Computed values

| Formula | Symmetry | Case | Functional | Remark | Result | measured |
|---|---|---|---|---|---|---|
| HfTa2O7 | #205 | - | DFT (PBEsol) | - | elastic stiffness constant C44 24.85 GPa; ν (Hill average) 0.278; longitudinal sound velocity vl (polycrystalline) 4.126 km/s; polycrystalline shear wave velocity 2.288 km/s; Debye characteristic temperature from elastic data 281.8 K | - |
| CaSn3PbS5 | #44 | - | PET-MAD-S 1.6 (machine-learned potential) | doubtful: the cell and its end members may not have kept one structure | E_mix (ref. CaPb4S5 and CaSn4S5, both Immm) 1.947 meV atom⁻¹ | - |
| cubic perovskite BaSiO3 | Pm-3m | - | r2SCANh | - | theoretical direct gap Eg,dir 3.276 eV | - |
| NbNi2 | #227 | - | HSE06 hybrid DFT | - | electronic DOS in a window of about ±0.2 eV centered on the Fermi energy 1.397 states/eV per atom | - |
| Cd2Zn4S3Se3 | #156 | +0.5% biaxial strain in the (10-10) plane | Stillinger-Weber (force field) | - | minimum optical phonon frequency ω_min at the Γ point (imaginary modes negative) 41.16 cm^-1 | - |
| CaYPtGa | #38 | - | HSE06 hybrid DFT | - | electronic DOS in a window of about ±0.2 eV centered on the Fermi energy 0.486 states/eV per atom; average Fermi velocity 4.448 10⁵ m/s; arithmetic mean of the Voigt and Reuss shear moduli 23.73 GPa; E_Hill 63.28 GPa; ν (Hill average) 0.333; longitudinal sound velocity vl (polycrystalline) 3.727 km/s | - |
| Cu | R-3m | - | r2SCAN meta-GGA | - | a 2.532 Å; c lattice constant 18.55 Å; density 9.221 g cm⁻³; mean nearest-neighbour (NN) spacing 2.524 Å | Cu (fcc, Fm-3m): density 8.9 g/cm³ |
| RbK2TlCl4 | P2/m | - | r2SCAN meta-GGA | - | atomic volume 32.9 Å^3/atom | - |
| Sc4Al3GaO12 | P-1 | - | DD-RSH-CAM | - | theoretical energy gap 8.45 eV | - |
| SrCa5P3At3 | #8 | at 6 GPa | r2SCAN meta-GGA | - | static relative permittivity 10.1 | - |
| ordered Mg0.5Cd0.5O | #160 | - | DFT (PBEsol) | - | enthalpy of formation -1.79 eV atom⁻¹ | - |
| Sr3Lu2O5Te | P4/mmm | - | DFT (PBEsol) | doubtful | orientationally averaged effective hole mass (harmonic average) 0.678 m_0 | - |